{"formula": "RuZn3", "sg": "I4/mmm", "xc": "r2SCAN+rVV10//rev-vdW-DF2", "remark": "not checked against measurements", "formation energy [eV per atom]": -0.18}
{"formula": "HfF4 (100)", "case": "reaction Hf* + 4 F* + 2 HI(g) → Hf vacancy + HfF2I2(g) + 2 HF(g) at a top Hf atom (originally bonded to 6 F), cell area 1.52 nm²", "xc": "HSE06-D3(BJ)//r2SCAN+rVV10", "remark": "r2SCAN+rVV10 missed its lab check on which materials etch", "overall reaction energy per atom removed [eV]": 3.67}
{"formula": "amorphous SiO2 slab terminated by 4.1 F per nm²", "case": "reaction MoCl5 → MoCl4* + Cl*, supercell area of 1.45 nm²", "xc": "rev-vdW-DF2//r2SCAN+rVV10", "remark": "r2SCAN+rVV10 missed its lab check on barriers; one patch of a glass that a learned potential made; the slab has a lower form", "activation barrier (from the adsorbed state) [eV]": 2.60, "transition-state energy (relative to the separated reactants) [eV]": 2.08}
{"formula": "gaseous SiHMeCl2", "case": "name: dichloro(methyl)silane", "xc": "binary-encounter-Bethe (BEB) theory on Hartree-Fock orbitals with an ωB97M-V threshold", "remark": "not checked against measurements", "peak total electron-impact ionization cross section [Å²]": 12.0, "electron energy at the peak of the ionization cross section [eV]": 70}
{"formula": "clean TiN(100) surface", "case": "reaction [C6H5N]H* + TiCl4 → [C6H5N]TiCl3* + HCl at a full inhibitor layer of aniline (bound by aniline → C6H6N* + ½ H2; 4.5 per nm²), less one molecule per cell,, supercell area of 1.78 nm²", "xc": "rev-vdW-DF2//r2SCAN+rVV10", "remark": "not checked against measurements", "reaction energy (from the separated reactants to the separated products) [eV]": -0.94}
{"formula": "Ru (ruthenium)", "sg": "P6_3/mmc", "case": "Ru-site Zr at the energy barrier top for 1/3[-12-10] shear on (10-10)", "xc": "PBEsol on r2SCAN geometries", "remark": "not checked against measurements; the reference site may not be converged", "segregation energy (on the site nearest the fault plane, negative if bound) [eV]": -1.001}
{"formula": "InGaZnO4 (IGZO)", "sg": "P2/m", "case": "pair made of nitrogen on the oxygen site and a vacant indium site (N(O)–Va(In)), ordered rows of Ga and Zn, defect charge +2, C1 point symmetry", "xc": "r²SCAN", "mean distance from N to 2 O neighbours (for the defect's N) [Å]": 1.266, "net spin moment [μB]": 0}
{"formula": "indium gallium oxide (amorphous, 1 In per 5 Ga)", "case": "H atom (of a hydroxyl; nearest O at 0.982 and 1.78 Å; its O has Ga at 1.86 Å (which has 4 O), Ga at 1.96 Å (5 O)) at interstitial H (charge +1; as a hydroxyl; nearest metals Ga at 2.3 Å, Ga at 2.4 Å, Ga at 2.5 Å, Ga at 2.8 Å and Ga at 3.4 Å)", "xc": "r²SCAN", "remark": "such values missed their lab check, which had only other elements; a learned potential made the glass; includes a lasting rearrangement of the glass", "quadrupole coupling C_Q of ²H [MHz]": 0.237, "field-gradient asymmetry η": 0.16}
{"formula": "Cu (111), bare", "case": "reaction Hf(NO3)4 → HfN4O12* (with its ring open) at a full inhibitor layer of acetic acid (bound by AcOH → C2H3O2* + ½ H2; 6.7 per nm²), less one molecule per cell,, lateral cell area 1.48 nm², under 10 Pa of gas", "xc": "transition-state theory on optB88-vdW//r2SCAN+rVV10", "remark": "not checked against measurements; the inhibitors move aside, over an unknown barrier; the top may be a constrained point on the way into the layer; with estimated vibrations", "log10 of the net rate per site in s⁻¹, ignoring competing reactions (150 °C)": 3.1, "log10 of the net rate per site in s⁻¹, ignoring competing reactions (250 °C)": 2.1, "log10 of the net rate per site in s⁻¹, ignoring competing reactions (350 °C)": -0.2}
{"formula": "free-standing (001) slab of antipolar orthorhombic (Pbca) Hf0.5Zr0.5O2 with 8 cation layers", "case": "bare slab with cations ordered in alternating Hf and Zr planes, Miller indices for a 10.0 × 5.2 × 5.1 Å cell", "xc": "r2SCAN+rVV10", "remark": "not checked against measurements; the k-mesh can miss a band edge", "electron affinity (from the bulk band edge, mean of both faces) [eV]": 2.78}
{"formula": "gas-phase dissociative ionization e⁻ + ReO3(OMe) → ReO3⁺ + OCH3 + 2 e⁻", "xc": "B2GP-PLYP-D3(BJ)//ωB97X-D3(BJ)", "remark": "not checked against measurements", "thermochemical threshold energy at 0 K [eV]": 14.60}
{"formula": "dissociation of adsorbed Al(N(CH3)2)3F into adsorbed Al(N(CH3)2)3 and F on Al-terminated Al3Ti(110)", "xc": "rev-vdW-DF2", "remark": "this method missed its lab check", "activation barrier from the adsorbed reactant [eV]": 0.58}
{"formula": "rs-MgO (16-f.u. supercell, 1 Mg replaced with Be)", "case": "(001) film at -2% biaxial strain, space group Cm, pseudocubic axes a ≤ b, single domain at 0 K and fixed strain", "xc": "PBEsol", "remark": "not checked against measurements; r2SCAN+rVV10 missed a lab check of how strain shifts anatase's soft mode; r2SCAN+rVV10 misses the rise in permittivity seen in real (Be,Mg)O films", "polarization induced by 1 MV/cm (normal to the film, in the softer sense) [μC/cm²]": 1.05, "energy density stored at 1 MV/cm (normal to the film, in the softer sense) [J/cm³]": 0.53}
{"formula": "single W atom adsorbed on Rh(111)", "xc": "transition-state theory on RPBE with PBEsol's prefactor", "remark": "the same calculation in r2SCAN+rVV10 missed its lab check on barriers", "rate per path of hopping in the easiest direction (25 °C) [s⁻¹]": 130000, "rate per path of hopping in the easiest direction (100 °C) [s⁻¹]": 3.8e+06, "rate per path of hopping in the easiest direction (250 °C) [s⁻¹]": 1.8e+08, "rate per path of hopping in the easiest direction (400 °C) [s⁻¹]": 1.6e+09}
{"formula": "sixth transition state in the aqueous cleavage of the Si-N bond of Si(NHSiH3)2F-NHSiH3 (a cluster model of silicon nitride) by HF with H3O⁺", "case": "3 further explicit waters, etchant at 1 mol/L, its parts already together, associative path; at this point: Si-N breaks", "xc": "ωB97M-V/SMD//B3LYP-D4", "Si-N Wiberg bond order (bond to the leaving group)": 0.05, "intrinsic atomic orbital charge on the central Si [e]": 1.91, "intrinsic atomic orbital charge on the leaving N [e]": -1.02}
{"formula": "unsupported (101) nanosheet comprising 8 cationic layers of orthorhombic Pca21-ZrO2", "case": "c-axis polarization, 3 HCl added to each side of the slab, in-plane cell area 37 Å²", "xc": "LDA on r2SCAN+rVV10 geometries", "remark": "not checked against measurements", "energy of the crystal that it was cut from relative to the bulk monoclinic (P21/c) phase [meV per cation]": 40.1}
{"formula": "dissociation of gaseous PH2(NH2) into PH2 and NH2", "xc": "ωB97M-V//ωB97X-D3(BJ)", "remark": "not checked against measurements", "bond dissociation energy at 0 K [eV]": 3.27}
{"formula": "ionizing electron–ReO3(OH) collision in the gas phase that yields the ReO3 cation, a neutral OH fragment and 2 free electrons", "xc": "CCSD(T)//ωB97X-D3(BJ)", "remark": "not checked against measurements; some of this molecule's thresholds have a large triples correction", "thermochemical threshold energy at 0 K [eV]": 14.95}
{"formula": "PtAg3", "sg": "Pm-3m", "case": "averaged over orientations, single crystal with fully diffuse surfaces", "xc": "r2SCAN + SOC + a Boltzmann size-effect model", "remark": "not checked against measurements; its bulk resistivity comes from a calculation that missed its lab check", "square-wire resistivity at 295 K (5 nm wide) [μΩ cm]": 25.2, "square-wire resistivity at 295 K (10 nm wide) [μΩ cm]": 14.2, "square-wire resistivity at 295 K (20 nm wide) [μΩ cm]": 8.55, "square-wire resistivity at 295 K (50 nm wide) [μΩ cm]": 5.10}
{"formula": "gas-phase reaction SiMe3(OMe) + H2O → SiMe2(OH)(OMe) + CH4", "xc": "ωB97M-V//PBE0-D3(BJ)", "remark": "not checked against measurements; the barrier from the reactants' complex may be much higher", "activation enthalpy at 298 K (one step, from separated reactants) [kJ/mol]": 177.8, "Gibbs energy of activation at 298 K and 1 bar (one step, from separated reactants) [kJ/mol]": 224, "Gibbs energy of activation at 500 K and 1 bar (one step, from separated reactants) [kJ/mol]": 256, "Gibbs energy of activation at 700 K and 1 bar (one step, from separated reactants) [kJ/mol]": 288}
{"formula": "amorphous In-Zn oxide (In:Zn = 1:2)", "case": "Zn atom (bonded to 5 O; 2.86 Å from the defect) at an O vacancy (charge 0; the missing O was bonded to 4 In; nearest metals In at 1.7 Å, In at 1.8 Å, In at 2.5 Å, Zn at 2.9 Å and In at 2.9 Å)", "xc": "LAK on r2SCAN geometries", "remark": "such values missed their lab check; a learned potential made the glass; includes a lasting rearrangement of the glass", "quadrupole coupling C_Q of ⁶⁷Zn [MHz]": 13.9}
{"formula": "RhB (rhodium monoboride)", "sg": "P6_3/mmc", "xc": "PBEsol + Boltzmann transport with electron-phonon scattering", "remark": "the same calculation in r2SCAN missed its lab check on Hall coefficients for a constant mean free path", "ordinary weak-field Hall coefficient at 295 K (negative if electron-like) (field along a) [×10⁻¹⁰ m³/C]": 3.50, "ordinary weak-field Hall coefficient at 295 K (negative if electron-like) (field along c) [×10⁻¹⁰ m³/C]": 0.476, "ordinary weak-field Hall coefficient at 295 K (negative if electron-like) (averaged over directions) [×10⁻¹⁰ m³/C]": 2.49, "phonon-limited Hall mobility at 295 K (from the means over directions) [cm²/(V s)]": 34}
{"formula": "dissociation of gaseous GeH2(OH2) into GeH2 and H2O", "xc": "r2SCAN-D4//ωB97X-D3(BJ)", "remark": "not checked against measurements", "bond dissociation energy at 0 K [eV]": 0.58}
{"formula": "monoclinic hafnium oxide", "case": "silicon on the hafnium site (Si(Hf)), charge -1, spin 1/2, about C1 symmetry, nucleus: Si with 3 O at 1.67 to 1.70 Å, part of the defect and with the most spin", "xc": "HSE06", "remark": "the isotropic part lacks core polarization", "isotropic ²⁹Si hyperfine coupling a [MHz]": -1750, "axial ²⁹Si hyperfine coupling b (A∥ = a + 2b) [MHz]": -60.3}